* Cl-covered Si(100)-p(2×1) with all dimers doubly occupied (one Cl per dimer Si), surface Si atom (bonded to Cl and 2 Si, and to S of the adsorbate; 1.9 Å below the adsorbate-free surface's top heavy atom) beside reacted SO2 (inserted into a surface Si-Si bond), coverage 0.85 per nm²: r2SCAN+rVV10 (remark: other products may be lower) Si-Cl bond distance 2.04 Å, min. Si-Si bond distance 2.33 Å, maximum bond distance r_max(Si–Si) 2.34 Å, silicon–sulfur bond distance to the adsorbate 2.25 Å